Simulation summary

We ran LDA on a film, in (10$\bar{1}$0) orientation, of Zr$_6$Ga$_2$Al (roughly 13 angstroms thick, using the ordered phase's crystallographic axes) and found that its calculated band-gap energy is 0.0 eV. When Rb2Li2PbO4 [C2/m] is calculated with HISS, the calculated band-gap energy is 3.6 eV. We ran HSE06 on the (110) surface of CoSn$_4$ [I4$_1$/acd, No. 142] (film 8.7 angstroms in thickness) and found that its calculated band-gap energy is 0.0 eV. We ran PBEsol on Sc$_5$SiSeS$_3$ [Cm, No. 8] and found that its calculated band-gap energy is 0.0 eV. When the (110) surface of Ga$_2$SiSe [I$\bar{4}$2d, No. 122] (film 6.0 angstroms in thickness) is calculated with PBEsol (remark: doubtful: the gap is so narrow that the bands may be crossed or inverted), the calculated band-gap energy is 0.1 eV. When the (11-20) surface of SnSi3C2Ge2 [P3m1] (3.6 Å film) is calculated with r²SCAN, the calculated band-gap energy is 1.2 eV. We ran r2SCAN+rVV10 on Co$_5$NiCu [R3m, No. 160] and found that its calculated band-gap energy is 0.0 eV. We ran HSE06 on a (010) film of La3Bi7 (about 13 Å thick) and found that its calculated band-gap energy is 0.0 eV.